First-principles data

Q: What does r²SCAN give for the V_N[0] defect in Nb3Zr2Hf3N8 in Im-3m, No. 229?
A: The change in total supercell magnetisation on introducing a vacancy is 0.00 μB.

Q: What does r²SCAN give for the V_Ge[0] defect in ordered GeTe0.4S1.6 in P-4, No. 81?
A: The change in total supercell magnetisation on introducing a vacancy is 0.00 μB.

Q: What does r²SCAN give for the Vac_C[0] defect in V2Ti2C3 in C2/m, No. 12?
A: The change in total supercell magnetisation on introducing a vacancy is 0.00 μB.

Q: What does r2SCAN+rVV10 give for a neutral Te vacancy in Sr2MgCdSb2Te in R3m?
A: The change in total supercell magnetisation on introducing a vacancy is 0.00 μB.

Q: What does r²SCAN give for the V_N[0] defect in PaBe4N4 in P4/nbm, No. 125?
A: The change in total supercell magnetisation on introducing a vacancy is 1 μB.

Q: What does r²SCAN give for the V_N[0] defect in Hf4ON in P21/c, No. 14?
A: The change in total supercell magnetisation on introducing a vacancy is 0.00 μB.

Task: estimate the r²SCAN result for the V_N[0] defect in Sc2Sr3N4 in C2/c, No. 15.
Answer: change in total supercell magnetisation on introducing a vacancy 1 μB

Q: What does r²SCAN give for a neutral Ge vacancy in Li4GeSiO6 in Pmn21?
A: The change in total supercell magnetisation on introducing a vacancy is 2 μB.

Q: What does r2SCAN+rVV10 give for the V_Sb[0] defect in BaSb2Te4 in R-3m, No. 166?
A: The change in total supercell magnetisation on introducing a vacancy is 0.00 μB.

Task: estimate the r2SCAN+rVV10 result for the V_In[0] defect in GaIn2CsSb2Te2 in I-4m2, No. 119.
Answer: change in total supercell magnetisation on introducing a vacancy 0.00 μB

Q: What does r2SCAN+rVV10 give for the V_As[0] defect in Sb3AsS6 in Pmc21, No. 26?
A: The change in total supercell magnetisation on introducing a vacancy is 1 μB.

Task: estimate the r²SCAN result for the V_Se[0] defect in Sc2ZnSe4 in P63mc, No. 186.
Answer: change in total supercell magnetisation on introducing a vacancy 0.00 μB